Computed values

Compound, Symmetry, Functional, Remark, Result
Hf3MoN, Pm-3m, r2SCAN+SOC, -, density of states within about 0.2 eV of the Fermi level 0.493 states/eV per atom
Ca2AgCuS4, C2/m, hybrid DFT (HSE06), -, electron effective mass 0.27 m_e
MoCdInF6, P312, PBEsol+DMFT, -, calculated band gap 2.5 eV
SrCa3Au4Sb4, Fmm2, DFT (r2SCAN), -, mean distance from Ca to its 12 nearest neighbours 3.444 Å
LuZrPSe, R3m, DFT-PBEsol, -, volume 20 Å³/atom
TaWCr2, Fm-3m, DFT (LDA), -, bulk modulus 285 GPa
Pb2Zn2S3Te, R3m, LAK, doubtful: it includes the strain energy of another functional's geometry, formation energy -0.7 eV/atom
Ag2CdPbTe4, I-42m, SevenNet-l3i5 (machine-learned potential), without LO-TO splitting, highest zone-center phonon 138 cm-1